Calculated properties

Nb5W [Cmmm] by r2SCAN meta-GGA => theoretical band gap 0.00 eV
Ba2CuTeO6 [I4/mmm] by r2SCAN+U => occupation n_5p per Te atom 1.2, VBM-referenced center of mass of the occupied Te 5p partial DOS -5.45 eV, occupation n_2p per O atom 5.2, VBM-referenced center of mass of the occupied O 2p partial DOS -2.17 eV
SrTe2F11 [Ibam] by r2SCAN meta-GGA => ΔE_f -2.58 eV per atom
Ca2GaSbP [P21/m] by r2SCAN+rVV10 => volume-normalized absorption cross section of a small nanosphere in water (400–700 nm) 9.5 μm²/μm³, volume-normalized absorption cross section of a small nanosphere in water (700–1350 nm) 3.2 μm²/μm³
Sr2NF [I41/amd] by HSE06 hybrid DFT => theoretical E_g^dir 2.10 eV, theoretical energy gap including spin-orbit interaction 2.00 eV
CrPd5P [P4/mmm] by r2SCAN meta-GGA => net magnetization 0.00 μ_B/atom
AuSeBr [Pnma] by r2SCAN+rVV10 => conduction-band density-of-states effective mass 1.1 m_e, CB effective density of states at 300 K 2.9e+19 cm^-3, energy distance from the lowest conduction band to the next 0.00 eV, effective mass of holes 0.46 m_e, m_dh* 0.47 m_e, hole effective density of states (Nv) at 300 K 8e+18 cm^-3
Sr3PbBr6Cl2 [C2/m] by r2SCAN shifted to the HSE06 gap + SOC => 589 nm refractive index for polarization 19° off the c-axis 1.86, refractive index for 589 nm light polarised at an angle of 15° to the a-axis 1.91, refractive index at 589 nm for light polarized along b 1.91
WNiPt14 [P4/mmm] by r2SCAN meta-GGA => net magnetization 0.00 μ_B/atom
Ge2MoF8 [P-1] by r2SCAN+U+rVV10 => Curie–Weiss temperature 0.98 K
KCuP2Se5 [P21/c] by HSE06 hybrid DFT => theoretical E_g^dir 2.33 eV, theoretical energy gap including spin-orbit interaction 2.32 eV
CsLaS2 [R-3m] by r2SCAN+rVV10 => average volume of cesium atoms by Bader partitioning 37.8 Å³, average volume of lanthanum atoms by Bader partitioning 21.7 Å³, average volume of sulfur atoms by Bader partitioning 34.9 Å³
Rb3Ba2USe6 [C2/m] by r2SCAN+rVV10 shifted to the HSE06 gap => theoretical absorption onset relative to the band gap 0.22 eV, direct absorption onset at α = 10 μm⁻¹ 2.88 eV, 589 nm absorption coefficient due to k-conserving transitions 0.00 per μm, maximum theoretical PV efficiency for a 0.5-micrometer-thick absorber (direct absorption only) 12.8 %
MgZr4Rh [P4/mmm] by r2SCAN meta-GGA => intensity reflection coefficient at 450 nm 55 %, intensity reflection coefficient at 550 nm 60 %, intensity reflection coefficient at 633 nm 62 %, intensity reflection coefficient at 650 nm 62 %
Yb3Si5 [P-62m] by r2SCAN meta-GGA => wavelength of the dip in reflectivity 610 nm, reflectance at the dip 47 %
BaAg(SeO3)2 [C2/c] by r2SCAN meta-GGA => shear modulus of elasticity 14.5 GPa, elastic modulus (E) 38.7 GPa, Poisson's ratio σ 0.33, volumetric mass density 4.68 g/cc, bulk modulus under hydrostatic loading 27.8 GPa, universal anisotropy factor A_U 3.5
K2NaAg3(CN)6 [P-31m] by HSE06 hybrid DFT => theoretical band gap 3.67 eV
La2Mg4CoRh [Amm2] by r2SCAN meta-GGA => elastic modulus c44 23.3 GPa, elastic modulus c55 30.4 GPa, elastic modulus c66 52.1 GPa
BaSr2MnSe4 [Cmcm] by r2SCAN+rVV10 => electron effective mass m* 0.70 m_e
Ni3Pd2Se8 [C2/m] by r2SCAN meta-GGA => DOS at E_F 0.48 per eV per atom
BaPt2ZnIn [I-4m2] by r2SCAN meta-GGA => N(E_F) with SOC 0.46 per eV per atom
Y2PdGa6 [P-3m1] by r2SCAN meta-GGA => ΔE_f -0.64 eV per atom
Rb3TeO3F3 [R3] by HSE06 hybrid DFT => theoretical E_g^dir 4.67 eV, theoretical energy gap including spin-orbit interaction 4.67 eV, theoretical spin-orbit-corrected direct band-gap energy 4.67 eV
Na3Sc2TiS6 [C2/m] by HSE06 hybrid DFT => max abs(m) in Ti atomic spheres 0.81 μ_B